DFT results

Hf2CrN3 (P-3m1); RPBE; total magnetic moment per atom: 0.34 μB per atom
Sr2RuNbO6 (I4/m), (100) surface, 5.6 Å film; DFT-PBEsol; total magnetic moment per atom: 0.10 μB per atom
hafnium titanium vanadium nitride (HfTiVN₃) (Imm2); DFT-PBE; total magnetic moment per atom: 0.17 μB per atom
Cu-Mn-Sn compound Cu₂MnSn (Cmcm); DFT-PBEsol; total magnetic moment per atom: 0.82 μB per atom; vs measured: Cu2MnSn (Fm-3m): saturation moment per atom = 1.02 μB
iron antimonide (FeSb₂) (Pnnm), (010) slab, film 6.5 angstroms in thickness; DFT-PBE; total magnetic moment per atom: 0.48 μB per atom
Ir-Pt-Ag compound IrPtAg₂ (Pmm2); DFT-PBE; total magnetic moment per atom: 0.05 μB per atom
lead chromium oxide (PbCrO₄) (Cmmm); DFT-PBEsol; total magnetic moment per atom: 0.33 μB per atom
CoNiCu (P3m1); RPBE; total magnetic moment per atom: 0.73 μB per atom
B20 MnSi (001) (P2₁3), film 9.0 angstroms in thickness; DFT-PBEsol; total magnetic moment per atom: 0.77 μB per atom
zirconium titanium cobalt silicide (ZrTiCoSi₂) (I4̄m2); DFT-PBEsol; total magnetic moment per atom: 0.21 μB per atom
W-Co-Ir compound W₂CoIr₃ (R3̄m); rVV10 (remark: not the ground state; doubtful: the result may owe much to the strain of another method's geometry); total magnetic moment per atom: 0.20 μB per atom
Ru-Co compound RuCo₄ (C2/m); DFT-PBEsol (remark: doubtful); total magnetic moment per atom: 0.99 μB per atom
Fe-Co-Mn compound Fe₂CoMn (P4/mmm), (110) slab, film 5.9 angstroms in thickness; DFT-PBEsol; total magnetic moment per atom: 2.24 μB per atom
Co-Fe compound CoFe (Imma), (001) slab, film 7.9 angstroms in thickness; DFT-PBEsol; total magnetic moment per atom: 2.22 μB per atom
VO2 (Pnma), (001) surface, 16.8 Å film; WC; total magnetic moment per atom: 0.33 μB per atom
Mn3Cu2AuSn2 (Pm); DFT-r2SCAN; total magnetic moment per atom: 1.41 μB per atom
manganese titanium antimonide (MnTiSb₂) (P3̄m1), (112̄0) slab, film 4.0 angstroms in thickness; DFT (LDA); total magnetic moment per atom: 1.07 μB per atom
Co-Ag compound CoAg₃ (Pm3̄m); DFT (LDA); total magnetic moment per atom: 0.35 μB per atom
Pd-Ni compound PdNi (R3̄m); DFT-PBEsol; total magnetic moment per atom: 0.53 μB per atom
NiClBr (R3m); PBE+D3(BJ); total magnetic moment per atom: 0.67 μB per atom
half-Heusler VFeSb (110), film 6.1 angstroms in thickness; DFT-PBE (remark: doubtful); total magnetic moment per atom: 0.01 μB per atom
L12 Ni₃Mn (Pm3̄m); DFT-PBE; total magnetic moment per atom: 1.16 μB per atom; vs measured: saturation moment per atom = 1.015 μB (ordered, annealed 3 weeks at 470 C, extrapolated to infinite field and 0 K, specific magnetization)
niobium zirconium titanium oxide (Nb₂ZrTiO₈) (I4/mmm); WC; total magnetic moment per atom: 0.04 μB per atom
CdCl2-type NiCl₂, two-dimensional (2D) nanosheet, 1-layer slab; rev-vdW-DF2; total magnetic moment per atom: 0.67 μB per atom